First-principles data

[r2SCAN] LuY9Co8Al6 (Pm), neutral yttrium monovacancy: change of the net moment by a vacancy = 0.33 μB
[HSE06] double perovskite Ba2SmSbO6 (remark: 4f levels left out): theoretical least direct gap = 5.71 eV